First-principles data

gaseous SnCl4(SMe2), name: tetrachloro(dimethyl sulfide)tin
functional: binary-encounter-Bethe (BEB) theory on G0W0 levels//ωB97X-D3(BJ)
remark: not checked against measurements
total electron-impact ionization cross section at 12 eV: 0.500 Å²
total electron-impact ionization cross section at 15 eV: 4.02 Å²
total electron-impact ionization cross section at 20 eV: 10.7 Å²
total electron-impact ionization cross section at 30 eV: 19.6 Å²
total electron-impact ionization cross section at 50 eV: 26.3 Å²
total electron-impact ionization cross section at 70 eV: 27.2 Å²

gaseous ZrClBr3, name: tribromochlorozirconium
functional: binary-encounter-Bethe (BEB) theory on G0W0 levels//ωB97X-D3(BJ)
remark: not checked against measurements
total electron-impact ionization cross section at 12 eV: 0.396 Å²
total electron-impact ionization cross section at 15 eV: 3.82 Å²
total electron-impact ionization cross section at 20 eV: 9.11 Å²
total electron-impact ionization cross section at 30 eV: 15.3 Å²
total electron-impact ionization cross section at 50 eV: 19.6 Å²
total electron-impact ionization cross section at 70 eV: 19.9 Å²